Computed values

When an N atom (in C2H6N; bonded to 2 C, and to 2 Pt of the surface) of the adsorbed product of the step Hf(NMe2)4 → Hf(NMe2)3* + NMe2* on adsorbate-free Pt(111) (coverage 0.94 per nm²) is calculated with r2SCAN on r2SCAN+rVV10 geometries (remark: the program warned about the relaxation's electronic state; the product may have lower forms), the Bader charge of N (ground state) is -0.95 e, the Bader charge of N (with the core hole, counting its charge) is -1.07 e and the adsorbate's gain of Bader electrons with the core hole (which overstates the charge transfer) is 0.83.
We ran r2SCAN on r2SCAN+rVV10 geometries on an N atom (in C4H12HfN2; bonded to 2 C and Hf, and to Zn of the surface) of the adsorbed product of the step Hf(NMe2)3* → Hf(NMe2)2* + NMe2* (earlier: Hf(NMe2)4 dissociates at its bond to NMe2) on bare amorphous InGaZnO4 (coverage 0.86 per nm²) (remark: one small patch, and a learned potential made the glass; the product may have lower forms) and found that its Bader charge of N (ground state) is -1.27 e, its Bader charge of N (with the core hole, counting its charge) is -1.20 e and its adsorbate's gain of Bader electrons with the core hole (which overstates the charge transfer) is 0.30.